crystal & case & functional & remark & activation energy Ea referenced to the adsorbed state [eV] & ETS relative to the separated reactants [eV] \\
\hline
H-capped silicon (100)-(2×1) surface, one H on each atom of the dimers & reaction Si-H* + Hf(MeCp)2Me(OMe) → Si-Hf(MeCp)2(OMe)* + CH4 (Hf(MeCp)2Me(OMe) = methoxo(methyl)bis(methylcyclopentadienyl)hafnium), supercell area of 1.18 nm² & optB88-vdW//r2SCAN+rVV10 & r2SCAN+rVV10 missed its lab check on barriers & 1.44 & 0.53 \\
OH-terminated amorphous SiO2 (4.1 OH nm⁻²) & reaction O-H* + WF6 → O-WF5* + HF, supercell area of 1.45 nm² & r2SCAN+rVV10 & this method missed its lab check on barriers; one patch of a glass that a learned potential made; the slab has a lower form & 0.52 & -0.05 \\